Calculated properties

1. Ca4PdO6 (R-3c, No. 167): HISS calculated widest gap near the Fermi level 4.686 eV, calculated gap between filled and empty levels 4.686 eV
2. Ga4Al2P3As3 (Pm, No. 6), Ga_{Al}^0 center (site 2 of 2), 24 atoms per supercell: PBEsol calculated widest gap near the Fermi level 1.109 eV, calculated gap between filled and empty levels 1.109 eV
3. Cd2ZnSSe2 (P3m1, No. 156), Al_{Zn} center, 1/4 substitution: HSE06 calculated widest gap near the Fermi level 1.511 eV, calculated gap between filled and empty levels 0.000 eV
4. ZrSeTe, sheet: HSE12 calculated widest gap near the Fermi level 0.661 eV, calculated gap between filled and empty levels 0.661 eV